Relaxed structures from a DFT study of the reaction O-AlMeCl* + H2 → O-AlHCl* + CH4 (co-reactant's ligand exchange; following O-H* + AlMe2Cl → O-AlMeCl* + CH4; the grafted Al is bonded to one O and one OH of the surface) on α-cristobalite SiO2(101) with 4.9 single silanols per nm²

They can include metastable forms, forms that only their symmetry keeps from distorting, and reference structures, such as a clean host or a free molecule. Many lattices were held, and may come from another functional. Learned potentials proposed many of the starting structures, and made any amorphous part.

A slab (1 Al, 1 Cl, 16 H, 64 O and 32 Si atoms), relaxed in r2SCAN+rVV10 with the first 40 atoms held:
114
Lattice="12.8567 0 0 -2.0524 12.6918 0 0 0 25" pbc="T T F"
H 7.08 2.814 6
H 3.353 5.987 6
H -0.375 9.16 6
H 8.755 12.333 6
H 1.73 0.184 6.474
H 10.859 3.357 6.474
H 7.132 6.53 6.474
H 3.405 9.703 6.474
O 5.86 1.102 7.332
O 2.133 4.275 7.332
O 11.262 7.448 7.332
O 7.535 10.621 7.332
Si 6.589 2.542 7.355
Si 2.862 5.715 7.355
Si -0.866 8.888 7.355
Si 8.264 12.061 7.355
Si 2.254 0.294 7.843
O 9.266 0.518 7.774
Si 11.383 3.467 7.843
O 5.539 3.691 7.774
Si 7.656 6.64 7.843
O 1.812 6.864 7.774
Si 3.929 9.813 7.843
O 10.942 10.037 7.774
O 0 2.816 7.898
O 9.129 5.989 7.898
O 5.402 9.162 7.898
O 1.675 12.335 7.898
Si 5.232 0.017 8.345
O 2.383 1.84 8.29
Si 1.505 3.19 8.345
O 11.512 5.013 8.29
Si 10.634 6.363 8.345
O 7.785 8.186 8.29
Si 6.907 9.536 8.345
O 4.058 11.358 8.29
O 7.806 2.577 8.414
O 4.078 5.75 8.414
O 0.351 8.923 8.414
O 9.48 12.096 8.414
Si 9.106 1.718 8.858
O 10.407 2.674 8.868
Si 5.379 4.895 8.857
O 6.682 5.849 8.865
Si 1.651 8.065 8.85
O 2.954 9.021 8.866
Si 10.783 11.237 8.856
O -0.776 12.198 8.864
O 5.218 0.664 9.827
O 1.507 3.844 9.816
O 10.639 7.004 9.826
O 6.962 10.195 9.811
O 1.455 7.465 10.336
O 8.914 1.141 10.362
O 5.192 4.361 10.373
O 10.617 10.648 10.353
O 5.45 8.528 11.169
Si 6.253 9.932 11.223
Si 4.518 0.462 11.268
O 0.018 2.22 11.251
Si 0.815 3.632 11.253
O 9.182 5.359 11.268
Si 9.961 6.782 11.269
O 1.649 11.762 11.265
O 5.214 11.142 11.512
O 3.568 1.712 11.625
O -0.192 4.858 11.565
O 8.943 7.998 11.59
Si 9.374 1.355 11.904
Si 5.642 4.589 11.916
Si 1.913 7.731 11.867
Si 11.065 10.892 11.896
O 3.389 7.132 12.139
O 10.845 0.77 12.185
O 7.105 3.974 12.188
O 2.039 9.305 12.169
O -0.335 10.287 12.221
O -1.688 12.47 12.214
O 9.445 2.917 12.284
O 5.767 6.159 12.303
Si 4.929 7.533 12.349
O 5.718 0.44 12.374
Si 12.401 1.155 12.39
O 1.975 3.676 12.374
Si 8.66 4.324 12.413
O 11.118 6.827 12.4
O 7.374 9.97 12.386
Si 1.223 10.685 12.422
Si 4.982 12.264 12.639
Si -0.41 5.964 12.734
Si 8.714 9.122 12.739
O 8.317 0.519 12.832
Si 3.297 2.834 12.774
O 0.86 6.962 12.826
O 9.973 10.13 12.823
O 4.572 3.829 12.857
O 5.164 8.341 13.76
O 1.629 11.282 13.842
O -0.192 1.807 13.855
O 8.92 4.993 13.873
H 4.936 10.446 14.031
O 4.583 11.362 14.019
O -0.763 5.237 14.147
H 0.725 1.781 14.173
O 2.89 2.174 14.191
H 9.833 4.959 14.195
H 6.035 8.215 14.167
O 8.347 8.417 14.158
H -0.285 4.435 14.385
H 8.798 7.6 14.397
H 3.548 1.679 14.715
Al 2.908 11.39 14.998
Cl 5.066 0.666 15.845
H 3.119 10.181 15.974

A slab (1 Al, 1 Cl, 16 H, 64 O and 32 Si atoms), relaxed in r2SCAN+rVV10 with the first 40 atoms held:
114
Lattice="12.8567 0 0 -2.0524 12.6918 0 0 0 25" pbc="T T F"
H 7.08 2.814 6
H 3.353 5.987 6
H -0.375 9.16 6
H 8.755 12.333 6
H 1.73 0.184 6.474
H 10.859 3.357 6.474
H 7.132 6.53 6.474
H 3.405 9.703 6.474
O 5.86 1.102 7.332
O 2.133 4.275 7.332
O 11.262 7.448 7.332
O 7.535 10.621 7.332
Si 6.589 2.542 7.355
Si 2.862 5.715 7.355
Si -0.866 8.888 7.355
Si 8.264 12.061 7.355
Si 2.254 0.295 7.843
O 9.267 0.518 7.774
Si 11.383 3.467 7.843
O 5.539 3.691 7.774
Si 7.656 6.64 7.843
O 1.812 6.864 7.774
Si 3.929 9.813 7.843
O 10.941 10.037 7.774
O 0 2.816 7.898
O 9.129 5.989 7.898
O 5.402 9.162 7.898
O 1.675 12.335 7.898
Si 5.232 0.017 8.345
O 2.383 1.84 8.29
Si 1.505 3.19 8.345
O 11.512 5.013 8.29
Si 10.634 6.363 8.345
O 7.785 8.186 8.29
Si 6.907 9.536 8.345
O 4.058 11.358 8.29
O 7.806 2.577 8.414
O 4.078 5.75 8.414
O 0.351 8.923 8.414
O 9.481 12.096 8.414
Si 9.106 1.719 8.857
O 10.407 2.674 8.867
Si 5.379 4.895 8.857
O 6.683 5.849 8.864
Si 1.65 8.064 8.85
O 2.953 9.021 8.865
Si 10.783 11.237 8.857
O -0.776 12.198 8.863
O 5.216 0.661 9.829
O 1.507 3.845 9.814
O 10.643 7.004 9.825
O 6.958 10.192 9.813
O 1.454 7.462 10.335
O 8.914 1.146 10.362
O 5.191 4.358 10.371
O 10.618 10.652 10.355
O 0.023 2.212 11.242
Si 0.813 3.628 11.249
O 5.443 8.528 11.171
Si 6.25 9.93 11.226
Si 4.515 0.458 11.269
O 9.177 5.357 11.256
Si 9.959 6.779 11.264
O 1.649 11.756 11.268
O 5.216 11.143 11.519
O 3.563 1.706 11.627
O -0.201 4.846 11.563
O 8.941 7.995 11.58
Si 9.373 1.361 11.904
Si 5.638 4.587 11.915
Si 1.906 7.724 11.868
Si 11.06 10.89 11.901
O 3.383 7.128 12.143
O 10.844 0.776 12.185
O 7.103 3.974 12.187
O 2.029 9.298 12.173
O -0.339 10.288 12.228
O -1.694 12.467 12.227
O 9.445 2.923 12.289
O 5.763 6.156 12.299
O 5.716 0.44 12.375
Si 12.401 1.157 12.388
O 1.972 3.675 12.371
Si 8.657 4.328 12.407
O 11.112 6.819 12.399
Si 4.923 7.531 12.351
O 7.372 9.963 12.388
Si 1.22 10.681 12.426
Si 4.982 12.268 12.642
Si -0.418 5.952 12.732
Si 8.712 9.112 12.736
O 8.315 0.527 12.832
Si 3.293 2.832 12.774
O 0.853 6.949 12.823
O 9.967 10.124 12.823
O 4.57 3.824 12.855
O -0.189 1.825 13.846
O 5.163 8.331 13.764
O 1.63 11.28 13.845
O 8.92 5.013 13.86
O 4.586 11.375 14.028
O -0.77 5.219 14.143
O 8.353 8.39 14.15
H 4.947 10.463 14.051
H 0.727 1.795 14.165
O 2.88 2.174 14.19
H 9.832 4.969 14.185
H 6.038 8.205 14.165
H 8.763 7.539 14.344
H -0.321 4.392 14.352
H 3.533 1.676 14.717
Al 2.906 11.393 15.003
Cl 5.045 0.668 15.855
H 3.128 10.182 15.975
